Simulation summary

* Ag3CuAl2, (110) film, about 9 Å thick (on the ordered crystal's own axes): HISS (remark: doubtful) work function 4.48 eV
* Al2GaCuRh2Hf3(010) surface in Amm2, 18.5 Å thick layer: DFT (PBEsol) work function 4.20 eV
* Co2VMg(110) surface in P4/mmm, 6.1 Å thick layer: DFT (PBEsol) work function 4.45 eV
* GaZnAg2Sc4(11-20) surface in R-3m, 4.7 Å thick layer: SOGGA work function 3.74 eV
* AuAsTe in C2/m, (100) surface, 11.8 Å film: r2SCAN meta-GGA work function 4.75 eV
* YMg5Ba4, slab model of the (110) surface, ca. 12 Å thick, in the ordered crystal's own setting, outermost Ba sites occupied by Sr: HSE06 hybrid DFT work function 2.82 eV
* TaZrC2(100) surface in P4/nmm, 6.4 Å thick layer: HSE06 hybrid DFT work function 3.57 eV
* AuV6(10-10) surface in R-3, 12.9 Å thick layer: DFT (PBEsol) work function 4.35 eV